Computed values

An O atom (bonded to 2 In, 1 Ga and 1 Zn; 3.04 Å from the defect) at an O vacancy holding one H (charge -1; as H on metal; the missing O was bonded to 1 In, 1 Ga and 2 Zn; nearest metals Zn at 1.9 Å, Ga at 1.9 Å, In at 2.3 Å, Zn at 2.4 Å and Ga at 3.5 Å) in amorphous InGaZnO4 of low density (5.53 g/cm³) was studied in LAK on r2SCAN geometries (remark: such values missed their lab check; a learned potential made the glass; it may ionize in a larger cell; metals trap two of the electrons, and in HSE06 such forms are almost never as stable as charge +1), where its ¹⁷O quadrupolar coupling constant C_Q equals -3.51 MHz.